formula	space group	theory	volume [Å³/atom]
W$_{2}$N$_{3}$	P6$_{3}$/mmc, no. 194	r2SCAN+D3(BJ)	11.1
Pd$_{2}$PtNi$_{7}$Co$_{2}$	I4mm, no. 107	PBEsol	11.6
Ti2TaMo3	P3m1	SevenNet-l3i5 (machine-learned potential)	16.4
Zr5In	Cmmm	r2SCAN	22.8
MoV$_{8}$	I4/mmm, no. 139	PBEsol	13.2
Al$_{5}$Cu$_{2}$Ni$_{2}$Co	P4mm, no. 99	PBEsol	12.1
PdNi$_{5}$Si$_{3}$	Amm2, no. 38	HSEsol	11.1
Ru$_{6}$Mn$_{2}$NbTa$_{3}$	I4mm, no. 107	r2SCAN	15.3
MgSc2Se	R-3m	PET-OMat-S (machine-learned potential)	23.2
PtCo$_{7}$	Immm, no. 71	EAM (force field)	11.5
Sn$_{2}$GeS$_{2}$Se$_{4}$	C2/m, no. 12	rVV10	24.6
HfIrNi2Ge2	P4mm	HSE06	14.2